{"formula": "orthorhombic TaMnNiPt", "sg": "No. 47", "xc": "r2SCAN meta-GGA", "unscreened plasma energy of the conduction electrons [eV]": 4.03, "lowest principal unscreened plasma frequency [eV]": 3.76, "energy of the lowest plasmon mode [eV]": 15.20, "solar-weighted absorptance of an optically thick sample [%]": 42, "light transmittance τv of a 10 nm layer [%]": 14, "width of the hyperbolic frequency range [eV]": 0.00}
{"formula": "N-phase sodium niobium oxide", "xc": "r2SCAN meta-GGA", "CBM effective mass [m_0]": 1.30}
{"formula": "Fe6AlSi", "sg": "P4/mmm", "xc": "r2SCAN meta-GGA", "magnetic moment [μB per atom]": 1.8, "observed": "Fe3Al0.5Si0.5 (alloy): saturation moment per atom 1.38 μB (10 K, spontaneous magnetisation, vibrating sample magnetometer)"}
{"formula": "AgScP2Se6", "sg": "P-31c", "xc": "r²SCAN+rVV10", "B0 [GPa]": 28}
{"formula": "monoclinic Hg₂PdNpO₆", "sg": "No. 12", "xc": "HSE06 hybrid DFT", "calculated band-gap energy [eV]": 2.5}
{"formula": "KTiS2", "sg": "R-3m", "xc": "r2SCAN meta-GGA", "volume per atom [Å³ per atom]": 21}
{"formula": "tetragonal YTiRu₂", "sg": "No. 123", "xc": "r2SCAN meta-GGA", "average Bader volume of Y [Å^3]": 13.9, "average Bader volume of Ti [Å^3]": 9.7, "average Bader volume of Ru [Å^3]": 21.9}
{"formula": "MnPt3Zn", "sg": "C2/c", "xc": "r2SCAN meta-GGA", "occupation n_3d per Mn atom": 5.5, "band center ε_3d − EF of occupied Mn states [eV]": -3.12, "occupation n_5d per Pt atom": 9.1, "band center ε_5d − EF of occupied Pt states [eV]": -3.35, "occupation n_3d per Zn atom": 10, "band center ε_3d − EF of occupied Zn states [eV]": -7.36}
{"formula": "tetragonal ordered Ba₀.₅Sr₀.₅GaAl", "sg": "No. 99", "xc": "r2SCAN meta-GGA", "unsigned quadrupole coupling constant (QCC) of Sr [MHz]": 23.8, "highest Sr NQR frequency [MHz]": 3.97, "zz component of the Al electric-field-gradient tensor in its principal axis system [×10²¹ V/m²]": -1.61, "EFG asymmetry (Al)": 0.24, "unsigned quadrupole coupling constant (QCC) of Al [MHz]": 5.72, "highest Al NQR frequency [MHz]": 1.70}
{"formula": "monoclinic Tl₂Ti₃O₇", "sg": "No. 11", "xc": "r2SCAN meta-GGA", "distance to the convex hull [meV atom⁻¹]": 0.0, "energy of cohesion [eV per atom]": 5.89, "volumetric mass density [g/cm^3]": 6.28, "formation energy with SOC [eV per atom]": -2.682}
{"formula": "rhombohedral ZnNi₂WO₆", "sg": "No. 146", "xc": "r²SCAN+U", "11 component of the elastic stiffness tensor in Voigt notation [GPa]": 245, "12 component of the elastic stiffness tensor in Voigt notation [GPa]": 102, "13 component of the elastic stiffness tensor in Voigt notation [GPa]": 62.9, "33 component of the elastic stiffness tensor in Voigt notation [GPa]": 189, "44 component of the elastic stiffness tensor in Voigt notation [GPa]": 37.5, "14 component of the elastic stiffness tensor in Voigt notation [GPa]": 19.3}
{"formula": "tetragonal YPtCuSi₂", "sg": "No. 119", "xc": "r2SCAN meta-GGA", "shortest Si–Si distance [Å]": 2.34, "Cu–Si nearest-neighbor distance [Å]": 2.42, "Pt–Si nearest-neighbor distance [Å]": 2.42, "Y–Si nearest-neighbor distance [Å]": 3.09}
{"formula": "Tl2CoCr2Se6", "sg": "C2/m", "xc": "r2SCAN meta-GGA", "magnetic moment [μB per atom]": 0.5}
{"formula": "monoclinic RbKAgBr₃", "sg": "No. 11", "xc": "r²SCAN+rVV10", "average Bader volume of Rb [Å^3]": 28.5, "average Bader volume of K [Å^3]": 21.2, "average Bader volume of Ag [Å^3]": 22.5, "average Bader volume of Br [Å^3]": 42.2}
{"formula": "orthorhombic ZrZn₅", "sg": "No. 65", "xc": "r2SCAN meta-GGA", "Fermi-level DOS projected onto Zr 4d orbitals (per eV per Zr atom)": 1.21, "Fermi-level DOS projected onto Zn 3d orbitals (per eV per Zn atom)": 0.011}
{"formula": "orthorhombic Pa₄OsRh₃", "sg": "No. 25", "xc": "r2SCAN meta-GGA", "wavelength of the dip in reflectivity [nm]": 460, "R_min at the reflectivity dip [%]": 51}
{"formula": "monoclinic C₆H₅NO₄S", "sg": "No. 14", "xc": "r²SCAN+rVV10", "zz component of the N electric-field-gradient tensor in its principal axis system [×10²¹ V/m²]": -1.78, "EFG asymmetry (N)": 0.65, "unsigned quadrupole coupling constant (QCC) of N [MHz]": 0.881, "highest N NQR frequency [MHz]": 0.803, "zz component of the S electric-field-gradient tensor in its principal axis system [×10²¹ V/m²]": 16.4, "EFG asymmetry (S)": 0.41}
{"formula": "tetragonal V₅Cr₄Co", "sg": "No. 123", "xc": "r2SCAN meta-GGA", "⟨q_Bader⟩(V) [e]": 0.55, "⟨q_Bader⟩(Cr) [e]": -0.44, "⟨q_Bader⟩(Co) [e]": -1.00}
{"formula": "monoclinic AgTi₂Te₄", "sg": "No. 10", "xc": "r²SCAN+rVV10", "formation energy per atom [eV per atom]": -0.6}
{"formula": "orthorhombic La₆Pd₂In", "sg": "No. 71", "xc": "r2SCAN meta-GGA", "occupation n_5d per La atom": 2.1, "band center ε_5d − EF of occupied La states [eV]": -1.45, "occupation n_4f per La atom": 0.1, "band center ε_4f − EF of occupied La states [eV]": -1.52, "occupation n_4d per Pd atom": 9.1, "band center ε_4d − EF of occupied Pd states [eV]": -3.65}
{"formula": "rhombohedral NiSi₆₄", "sg": "No. 166", "xc": "r2SCAN meta-GGA", "Ni–Si nearest-neighbor distance [Å]": 2.31, "shortest Si–Si distance [Å]": 2.34}
{"formula": "C17H16N4", "sg": "Pc", "xc": "r²SCAN+rVV10", "volume per atom [Å³ per atom]": 9}
{"formula": "trigonal YbFeTeO₆", "sg": "No. 163", "xc": "r²SCAN+U", "Nv at room temperature [cm^-3]": 1.8e+20, "energy offset ΔE to the next same-spin valence band [eV]": 0.00, "energy spacing ΔE between the α- and β-spin valence-band tops [eV]": 0.61}
{"formula": "NbRhGe", "sg": "Pnma", "xc": "r2SCAN meta-GGA", "zz component of the Nb electric-field-gradient tensor in its principal axis system [×10²¹ V/m²]": -4.50, "EFG asymmetry (Nb)": 0.54, "unsigned quadrupole coupling constant (QCC) of Nb [MHz]": 34.8, "highest Nb NQR frequency [MHz]": 5.67, "zz component of the Rh electric-field-gradient tensor in its principal axis system [×10²¹ V/m²]": 1.24, "EFG asymmetry (Rh)": 0.12}